First-principles data

| Formula | Space group | Case | Method | Remark | Result |
|---|---|---|---|---|---|
| Mg3Be2Se3Te2 | R3m | at 4 GPa | r²SCAN | doubtful: the gap is so narrow that the bands may be crossed or inverted | calculated smallest direct gap 1.290 eV |
| ScIn3AlN5 | Imm2 | - | mBJ | - | hole mass (harmonic mean over directions) 0.897 m_e |
| BaCuNiF6 | C2 | - | HLE16 | - | net moment 0.3 μB per atom |
| InB$_{6}$N$_{4}$As$_{3}$ | Imm2, #44 | - | r²SCAN | - | volume 10 Å³ per atom |
| Mo$_{3}$AlC$_{2}$ | P6$_{3}$/mmc, #194 | - | GGA-PBEsol | without LO-TO splitting | top optical phonon 660 cm⁻¹ |
| Mn$_{4}$FeNi$_{3}$ | Pmmm, #47 | +2% uniaxial strain along [010] | GGA-PBEsol | - | lattice constant a 2.859 Å; lattice constant b 4.065 Å; lattice constant c 8.011 Å; density 8.055 g/cm³; mean distance to the nearest neighbour 2.450 Å; shortest distance from Ni to its first shell of neighbours 2.460 Å |
| titanium(III) sulfide (Ti$_{2}$S$_{3}$) | R-3, #148 | +1.5% uniaxial strain along [11-20] | PET-OMAD-S (machine-learned potential) | - | volume 17 Å³ per atom |
| Sr$_{6}$SnO$_{8}$ | Fm-3m, #225 | - | r²SCAN | - | lattice constant a 10.15 Å; density 4.900 g/cm³; mean distance to the nearest neighbour 2.352 Å |
| Ir3Pb7 | Im-3m | on the lattice of Ir3Sn7 | r²SCAN | - | density of states within about 0.4 eV of the Fermi level 0.422 states/eV per atom |
| HfNiAl | P-62m | -3.6% uniaxial strain along [1-100] | GGA-PBEsol | - | density of states within about 0.2 eV of the Fermi level 0.517 states/eV per atom; uniaxial stress, positive in tension -3.166 GPa |
| Bi2YInO6 | Pc | +2.4% biaxial strain in the (001) plane | r²SCAN | doubtful | mean electron mass 0.68 electron masses |
| SrAg$_{2}$Si$_{2}$ | I4/mmm, #139 | +2% biaxial strain in the (001) plane | PET-OMAD-S (machine-learned potential) | - | energy relative to the unstrained cell 5.428 meV/atom; mean in-plane stress, positive in tension 2.298 GPa |
| ScMg$_{5}$ | Cm, #8 | at 1 GPa | r²SCAN | - | density of states within about 0.2 eV of the Fermi level 0.626 states/eV per atom |
| Li$_{6}$Cu$_{2}$In | Immm, #71 | on the lattice of Cu2Au6In | r²SCAN | - | mean distance to the nearest neighbour 2.723 Å; mean distance from the Li site to its 12 nearest neighbours 2.896 Å |
| HgIn$_{4}$P$_{4}$Se | R3m, #160 | - | GGA-PBEsol | - | calculated band gap 0.2 eV |
| C$_{14}$H$_{18}$Br$_{2}$At$_{2}$N$_{2}$ | P-1, #2 | -1.5% uniaxial strain along [100] | GGA-PBEsol | doubtful: the cell isn't fully relaxed | mean electron mass 3.62 electron masses |